## clean (111) surface of copper, surface Cu atom (bonded to H and 9 Cu, and to Si of the adsorbate; level with the adsorbate-free surface's top heavy atom; one of 2 alike) beside intact adsorbed SiH3(NEt2), surface concentration Γ = 1.14 nm⁻²
r²SCAN ΔSCF on r²SCAN+rVV10 geometries results
remark: its lab check passed, but had no case like this
Cu 2p3/2 BE (vs. E$_{F}$, one-point calibration to experiment): 933.38 eV
Cu 2p3/2 relative binding energy (substrate line set to zero): 0.58 eV
ΔBE_initial(Cu 2p3/2) vs. substrate peak: 0.78 eV
final-state component of the Cu 2p3/2 CLS (referenced to the substrate line): -0.20 eV